Within r²SCAN+rVV10, NaC3 [P-3m1] is found to have a V/N of 15.3 A^3/atom.

Within r²SCAN with independent particles and HSE06's gap, LaTa7O19 [P-6c2] is found to have a Vd of 28.8, a polarization-dependent absorption edge shift of 0.29 eV, an independent-particle electronic dielectric constant of 4.67, a theoretical maximum solar cell efficiency for a film 500 nm thick of 0.0 % and an absorption coefficient at 589 nm of 0.00 per μm.